* LaTaO4 [Cmc21], (010) surface, ending in O over La, from the bulk band edges: r²SCAN ionization potential (IP) 6.5 eV
* CdZnTe2 [P3m1], F on Te's site, site 1a at 0 0 0.38: HSE06 trap level Et − Ev (1-/1+) 1.30 eV, trap depth Ec − Et (1-/1+) 0.39 eV
* Ru7Ba2O18 [P-1], (001) facet, O-terminated, with Ru beneath, from the bulk band edges: HSE06 ionization potential (IP) 6.2 eV
* PbSb2O6-type calcium metaantimonate [P-31m], calcium-site lithium (Li_{Ca}): HSE06 trap level Et − Ev (0/1+) 0.35 eV, trap depth Ec − Et (0/1+) 4.43 eV, trap level Et − Ev (1-/0) 0.90 eV, trap depth Ec − Et (1-/0) 3.88 eV
* corundum (alumina), complex of aluminum-site magnesium and aluminum-site silicon (Mg_{Al}–Si_{Al}): HSE06 (remark: some electrons of Mg_Al–Si_Al(-4) may be the host's own) trap level Et − Ev (4-/2-) 8.07 eV, trap depth Ec − Et (4-/2-) 0.03 eV
* L21 SnZrPd2, (110) facet, SnZrPd2-terminated, with SnZrPd2 beneath: r²SCAN outward displacement of the outermost Pd atoms relative to the slab centre -0.15 Å, outward displacement of the outermost Zr atoms relative to the slab centre -0.02 Å, outward displacement of the outermost Sn atoms relative to the slab centre 0.06 Å
* alpha-quartz silica, complex of silicon-site carbon and silicon-site magnesium (C_{Si}–Mg_{Si}): PBE0 (remark: C_Si–Mg_Si can rearrange into a lower defect) trap level Et − Ev (1-/0) 2.89 eV, trap level Et − Ev (2-/1-) 3.70 eV
* InZnMg2 [P4/mmm], (102) facet, Mg-terminated, with ZnIn beneath: r²SCAN work function 3.8 eV